DFT results

[r2SCAN+rVV10] α-quartz SiO2(0001) with 9.7 geminal silanols per nm², etch step (*O)SiCl3 + HCl(g) → *OH + SiCl4(g) (HCl breaking the last Si-O back bond; once the site has reacted with 1 HCl), 1.44 nm² cell: bond length d_O–H in the product for the bond formed in the reaction = 0.98 Å